Simulation summary

compound	space group	system	functional	remark	result	measured
TiMoCo2Si2	Pmc21	-	DFT-PBEsol	-	V/N 12 Å3/atom	-
cubic zirconium mononitride	-	-0.8% uniaxial strain along [110]	SevenNet-l3i5 (machine-learned potential)	without LO-TO splitting	highest Γ-point phonon frequency 460 cm⁻¹	-
tetragonal Ge2Si	I-4m2, no. 119	-2% biaxial strain in the (110) plane	DFT-r2SCAN	-	harmonic mean of the directional hole effective masses 0.136 m₀; E(ε) − E(0) 9.388 meV atom⁻¹; average in-plane stress (tensile positive) -3.402 GPa	-
wurtzite MgTe	P63mc	-	DFT-PBE	-	static k value 8	static permittivity = 6.1 (β, wurtzite)
murdochite-type Mg6MnO8	-	-	MACE-MPA-0 (machine-learned potential)	-	K0 135 GPa	-
orthorhombic AuCuSn2	Pmma, no. 51	-3% uniaxial strain along [010]	DFT-PBE	-	theoretical VBM–CBM gap 0.0 eV	-
tetragonal Sr2PbTiO6	P4/mmm, no. 123	-	LAK	doubtful: it includes the strain energy of another functional's geometry	ΔHf -2.6 eV atom⁻¹	-
C14 HfFe2	-	on the lattice of TiFe2	DFT-PBE	-	electronic DOS in a window of about ±0.4 eV centered on the Fermi energy 0.999 states/eV per atom; degree of spin polarisation around EF -8.03 %; largest local magnetic moment (spin contribution) 1.497 μB	-
TaNb5	P2/m	-	PET-MAD-S 1.6 (machine-learned potential)	-	ΔHf 0.0 eV atom⁻¹	-
tetragonal FeNiB2	I-4m2, no. 119	-	DFT (LDA)	-	net magnetic moment μ 0.2 μB/atom	-
orthorhombic SnGe2N4	Imma, no. 74	-1% biaxial strain in the (001) plane	r²SCAN+rVV10	-	harmonic mean of the directional hole effective masses 0.710 m₀; E(ε) − E(0) 2.692 meV atom⁻¹; average in-plane stress (tensile positive) -4.038 GPa	-
orthorhombic ordered Hf0.5Zr0.5O2	Pmmn, no. 59	+0.5% uniaxial strain along [100]	DFT-PBE	-	a-axis lattice constant 3.623 Å; b 3.595 Å; c-axis length 10.51 Å; mass density 8.100 g/cc; mean NN distance 2.071 Å; distance from hafnium to the closest atom in its first coordination shell 2.064 Å	-